Task: estimate the DFT-PBE result for InPS4 (I-4) ((001) plane strained biaxially by +1%).
Answer: (001) out-of-plane strain -1.028 %

Task: estimate the DFT-PBEsol result for chalcopyrite lithium indium telluride (I-42d) ((001) plane strained biaxially by +1.5%) (remark: without LO-TO splitting).
Answer: maximum zone-center phonon frequency (no LO-TO splitting) 322 cm-1

Q: What does DFT-r2SCAN give for CaGa2 (Fd-3m)?
A: The a-axis length is 7.878 angstrom, the crystal density is 4.877 g cm⁻³ and the mean nearest-neighbour distance is 2.946 angstrom.

Task: estimate the PBE+U result for CsMgGdS3 (Cmcm).
Answer: magnetization M 0.00 Bohr magnetons per atom

Task: estimate the DFT-PBE result for ScCu2GaO4 (P-3m1).
Answer: low-frequency dielectric constant 12.3

Q: What does DFT (LDA) give for B20 nickel monosilicide (uniaxial strain ∥ [111]: -1.5%) (remark: doubtful: the average over energy may be far from the value at the Fermi level itself, and can even change the other way)?
A: The DOS near E_F (about ±0.2 eV) is 0.338 states/eV per atom.

Q: What does rev-vdW-DF2 give for CdAl2SnO6 (P-3m1) ((0001) plane strained biaxially by -0.75%)?
A: The mean atomic volume is 11.8 Å³ per atom.

Q: What does optB88-vdW give for MnFe2PdNi12 (R-3m) (remark: doubtful: it includes the strain energy of another functional's geometry)?
A: The formation energy from the elements is -0.03 eV atom⁻¹.

Q: What does LAK give for ZrHfSi2 (Pmc21)?
A: The DOS near E_F (about ±0.2 eV) is 0.206 states/eV per atom.

Q: What does DFT-r2SCAN give for Cu3Au-type MnNi3?
A: The magnetization M is 1.39 Bohr magnetons per atom.
In the lab, it shows a saturation moment per atom of 1.02 μB (atomically ordered).

Q: What does PET-OMat-S (machine-learned potential) give for Y3Sc2Ga3N8 (Cm) (remark: without LO-TO splitting)?
A: The maximum zone-center phonon frequency (no LO-TO splitting) is 678 cm-1.

Q: What does PET-OMat-S (machine-learned potential) give for CuPt-ordered InGaSb2 (R3m) ((0001) plane strained biaxially by +1%)?
A: The mean atomic volume is 33.8 Å³ per atom.